With RPBE at r²SCAN's lattice, we obtain for a pair made of substitutional sulfur and an oxygen interstitial (S<sub>Si</sub>–O<sub>i</sub>) in silicon-I (charge 0, Cs symmetry, local vibrational mode: the highest of 2, an asymmetric Si-O-Si stretch) a harmonic wavenumber (64-site cell, one k-point) of 895 cm-1. With transition-state theory on r²SCAN+rVV10, we obtain for the reaction O-[C3H9Si]* + MoO2Cl2 → O-MoOCl2(O[C3H9Si])* at a full inhibitor layer of (dimethylamino)trimethylsilane (bound by SiMe3(NMe2) + H* → SiC3H9* + C2H7N; 2.5 per nm²), less one molecule per cell, on amorphous Si<sub>2</sub>N<sub>2</sub>O (1.7 NH<sub>2</sub>/nm², 3.4 OH/nm², 3.4 NH/nm²) (1.18 nm² surface unit cell, gas-phase pressure of 10 Pa) (remark: not checked against measurements; an unconfirmed saddle; its edge-sharing tetrahedra may be unusually reactive; one patch of a glass that a learned potential made; the slab has a lower form; with estimated vibrations) a log10 of the prefactor of the reaction from the adsorbed state in s⁻¹ (400 °C) of 13.2 and a log10 of the rate constant of the reaction from the adsorbed state in s⁻¹ (400 °C) of -3.7. With HSE06 on r²SCAN geometries, we obtain for a Ga atom (bonded to 4 O; 2.95 Å from the defect) at an O vacancy holding one H (charge -1; as H on metal; the missing O was bonded to 3 Ga; nearest metals Ga at 1.7 Å, Ga at 1.8 Å, Ga at 2.5 Å, Ga at 3.0 Å and Ga at 3.7 Å) in amorphous Ga2O3 (remark: such values missed their lab check; a learned potential made the glass; metals trap two of the electrons, and in HSE06 such forms are almost never as stable as charge +1) a quadrupole coupling C_Q of ⁷¹Ga of 34.1 MHz. Calculations on gaseous Ir(OH)3 (name: trihydroxoiridium) with ωB97M-V//ωB97X-D3(BJ) yield a Ir 5d share of the orbital emptied by vertical ionization of 70 %, a Ir 6s share of the orbital emptied by vertical ionization of 25 %, a O 2p share of the orbital emptied by vertical ionization of 4 % and a root-mean-square radius of the orbital emptied by vertical ionization of 1.3 Å. Calculations on a copper-for-silicon substitution (CuSi) in zinc-blende SiGe (ordered alloy, lowest-energy configuration for each charge state) with r²SCAN (remark: not checked against measurements) yield a relaxation volume (charge -2, Fermi level at the valence band top) of -1.1 Å³, a relaxation volume (charge -2, Fermi level at the conduction band bottom) of 4.5 Å³, a slope of the formation energy with tensile biaxial strain in the (001) plane (charge -2, Fermi level at the valence band top, minimum over orientations) of -61 meV/%, a slope of the formation energy with tensile biaxial strain in the (001) plane (charge -2, Fermi level at the valence band top, maximum over orientations) of 42 meV/%, a slope of the formation energy with tensile strain under uniaxial stress along [110] (charge -2, Fermi level at the valence band top, minimum over orientations) of -30 meV/% and a slope of the formation energy with tensile strain under uniaxial stress along [110] (charge -2, Fermi level at the valence band top, maximum over orientations) of 20 meV/%. Calculations on the vacancy-mediated jump of one Al solute atom into an adjacent vacant W site in tungsten (#229) (jump vector (0.5, 0.5, 0.5) in fractional coordinates, jump length 2.74 Å) with PBEsol + a wind-force scattering model (remark: the same calculation in r2SCAN missed its lab check; the calculated sign isn't robust; its sign is often wrong in transition metals) yield an electron-wind coefficient K, the wind's effective charge times the resistivity (negative if pushed along the electron flow) (current along the jump) of 29 μΩ cm. With r²SCAN, we obtain for the arsenic vacancy (VAs) in CuAu-I ordered InGaAs<sub>2</sub> (ordered alloy, lowest-energy configuration for each charge state) (remark: not checked against measurements) a relaxation volume (charge +1, Fermi level at the valence band top) of -8.7 Å³, a relaxation volume (charge +1, Fermi level at the conduction band bottom) of 6.6 Å³, a slope of the formation energy with tensile biaxial strain in the (001) plane (charge +1, Fermi level at the valence band top) of 29 meV/%, a slope of the formation energy with tensile strain under uniaxial stress along [100] of the tetragonal cell (charge +1, Fermi level at the valence band top, minimum over orientations) of -56 meV/% and a slope of the formation energy with tensile strain under uniaxial stress along [100] of the tetragonal cell (charge +1, Fermi level at the valence band top, maximum over orientations) of 84 meV/%. Calculations on the reaction HBr(g) → Br(surface) + 1/2 H2(g) on originally adsorbate-free NiSi(010) (space group setting Pnma, shortest cell edge b) after an uptake of 3.5 Br atoms/nm² (1.13 nm² surface cell) with RPBE//r²SCAN+rVV10 (remark: not checked against measurements; a rebuilt layer, which a real surface needn't reach; the starting surface has a lower form) yield a mean reaction energy (from zero up to this coverage) of -1.05 eV. With r²SCAN+rVV10, we obtain for the reaction Hf(NEtMe)4 → Hf(NEtMe)3* + NEtMe* (Hf(NEtMe)4 = tetrakis(ethylmethylamido)hafnium) on Ru(0001), with a quarter layer of O in hcp hollows (2×2) (1.01 nm² cell) (remark: not checked against measurements) a reaction energy (from the separated reactants to the adsorbed products, with the surface annealed) of -3.16 eV. Calculations on the reaction O-H* + SiMe3(NHSiMe3) → O-SiMe3* + SiMe3(NH2) (SiMe3(NHSiMe3) = hexamethyldisilazane) on amorphous SiO<sub>2</sub> with 4.1 OH/nm² (1.45 nm² supercell) with ωB97M-V//r²SCAN+rVV10 (remark: not checked against measurements; one patch of a glass that a learned potential made; the reference surface relaxed to a lower form; the slab has a lower form) yield a reaction energy (from the separated reactants to the adsorbed products) of -1.49 eV, a reaction energy (from the separated reactants to the separated products) of -0.78 eV and a desorption energy of the gaseous product of 0.72 eV. Calculations on Si (Fd-3m) doped with 0.781 at.% substitutional Te (3.9×10²⁰ cm⁻³) (neutral dopants arranged periodically, fixed undoped r2SCAN cell, without spin-orbit interaction) with LAK on r²SCAN geometries (remark: not checked against measurements) yield a calculated band gap of the undoped host of 1.136 eV. With r²SCAN, we obtain for LiPdAl2 (Fm-3m) (r2SCAN structure) a mean Fermi velocity of 11.6 ×10⁵ m/s.